Calculated properties

We ran r2SCAN on Pb4Au [No. 68] and found that its density is 11.69 g/cm³, its decomposition energy ΔE_d (compound minus competing phases) is 9 meV per atom, its atomisation energy per atom is 2.99 eV atom⁻¹ and its electronic DOS g(E_F) is 0.47 per eV per atom.
When GeSiTe3 [No. 14] is calculated with r2SCAN+rVV10, the formation enthalpy is 0.0 eV atom⁻¹.
We ran r2SCAN, against HSE06's band edges on the point defect Zn_In in calcite-type indium(III) borate and found that its acceptor level above the VBM is 1.25 eV and its deepest defect energy level (above the VBM or below the CBM, whichever is closer) is 1.25 eV.
When the (100) surface plane of PbZn16Si16Sb31 [No. 5] is calculated with r2SCAN, the surface energy σ is 0.7 J/m2.